Formula & Method & Remark & Result \\
\hline
I4/mcm V5Si3(101) on P4/ncc Sr3SiO5(110) & r2SCAN+rVV10 with HSE06 band edges & this method failed a lab check: a barrier's change between two metals on one substrate & n-type barrier height 2.09 eV; p-type barrier height 3.52 eV \\
Ge2Sb2Te5(0001) with a TiC(100) overlayer & r2SCAN+rVV10 with HSE06 band edges & this method failed a lab check: a barrier's change between two metals on one substrate & n-type barrier height 0.16 eV; p-type barrier height 0.17 eV \\
Y3Si5 on top of AlSb(110) & r2SCAN with HSE06 band edges & this method failed a lab check: a barrier's change between two contacts on one III–V crystal; this method failed a lab check: a barrier's change between two nitrides or other such compounds on Si or Ge & n-type barrier height 0.93 eV; p-type barrier height 0.64 eV \\
hexagonal MoTe2(0001) with a Nb3Au(111) overlayer & r2SCAN+rVV10 with HSE06 band edges & this method failed a lab check: a barrier's change between two metals on one substrate & n-type barrier height 0.41 eV; p-type barrier height 0.79 eV \\
TiRh3 on top of SiGe(100) & r2SCAN with HSE06 band edges & this method failed its lab check & n-type barrier height 0.77 eV; p-type barrier height 0.27 eV \\
Ba on top of CdS(10-10) & r2SCAN with HSE06 band edges & this method failed a lab check: a barrier's change between two contacts on one III–V crystal; this method failed a lab check: a barrier's change between two nitrides or other such compounds on Si or Ge & n-type barrier height -0.21 eV; p-type barrier height 2.37 eV \\
Ba3TiS5(001) with a WN(10-10) overlayer & r2SCAN+rVV10 with HSE06 band edges & this method failed a lab check: a barrier's change between two metals on one substrate & n-type barrier height 0.88 eV; p-type barrier height 1.32 eV \\
YSi on top of InGaAs2(110) & r2SCAN with HSE06 band edges & this method failed a lab check: a barrier's change between two contacts on one III–V crystal; this method failed a lab check: a barrier's change between two nitrides or other such compounds on Si or Ge & n-type barrier height -0.20 eV; p-type barrier height 0.72 eV \\
LaAlO3(11−20) (rhombohedral perovskite structure)–Co(0001) interface & r2SCAN+rVV10 with HSE06 band edges & - & n-type barrier height 1.55 eV \\
PtPb4 on top of Cd2SeTe(001) & r2SCAN with HSE06 band edges & this method failed its lab check & n-type barrier height 0.07 eV; p-type barrier height 1.02 eV \\
LaC2 on top of Ge(100) & r2SCAN with HSE06 band edges & this method failed its lab check & n-type barrier height 0.37 eV; p-type barrier height 0.28 eV \\
amorphous AlNbO4 on InAs & r2SCAN with hybrid band edges & a learned potential made the glass; this method failed its lab check & electron injection barrier 2.671 eV; hole injection barrier 2.96 eV \\